Computed values

Q: What does SOGGA give for the (010) facet of AgITe (space group C2/m) (8.4 Å film)?
A: The work function is 5.1 eV.

Task: estimate the HSEsol result for the (110) facet of AlGeNi (space group F$\bar{4}$3m) (5.9 Å film).
Answer: work function 4.7 eV

Q: What does TM give for the (110) facet of Ni$_2$ScZn (space group P4/mmm) (11.0 Å film)?
A: The work function is 4.2 eV.

Q: What does r2SCAN meta-GGA give for the (100) surface of LaPtPdGa2 (space group P4/nmm) (6.5 Å film)?
A: The work function is 3.8 eV.

Task: estimate the HSE06 hybrid DFT result for a (100) film of Mo2RuNi (about 8 Å thick ({110} on the underlying tetragonal axes), with Ag for the outermost Ni).
Answer: work function 4.4 eV

Q: What does DFT-LDA give for the (001) facet of Sc$_2$SeSi (space group Cmcm) (7.4 Å film)?
A: The work function is 3.7 eV.

Q: What does r2SCAN meta-GGA give for the (010) facet of ordered NbW$_{0.5}$Mo$_{1.5}$ (space group Cmmm) (6.7 Å film)?
A: The work function is 4.7 eV.

Q: What does HSEsol give for the (100) facet of Ag$_2$CuSe$_4$Sn (space group I$\bar{4}$) (14.7 Å film)?
A: The work function is 5.5 eV.

Q: What does DFT (PBEsol) give for the (001) facet of PtU (space group Cmcm) (4.0 Å film)?
A: The work function is 3.8 eV.

Task: estimate the r2SCAN meta-GGA result for the (010) facet of Cu$_6$NiPt (space group C2/m) (3.6 Å film).
Answer: work function 4.9 eV

Task: estimate the r2SCAN meta-GGA result for the (10$\bar{1}$1) facet of In$_4$MgNi$_2$ (space group R$\bar{3}$m) (3.7 Å film).
Answer: work function 4.1 eV

Q: What does DFT-LDA give for a (110) film of CaNbRh2 (about 9 Å thick (on the ordered crystal's own axes))?
A: The work function is 3.9 eV.

Q: What does HSE06 hybrid DFT give for the (110) facet of AuMoTi$_2$ (space group Fm$\bar{3}$m) (4.5 Å film)?
A: The work function is 4.4 eV.

Task: estimate the DFT (PBEsol) result for the (100) facet of Cu$_2$Si$_2$Sr (space group I4/mmm) (8.3 Å film).
Answer: work function 3.9 eV

Task: estimate the rMGGAC result for the (100) surface of Sr2Pd2Ga (space group Immm) (8.6 Å film).
Answer: work function 2.6 eV

Task: estimate the SCAN+rVV10 result for the (11$\bar{2}$0) facet of C$_3$HfMoTa$_2$ (space group R3m) (7.8 Å film).
Answer: work function 4.0 eV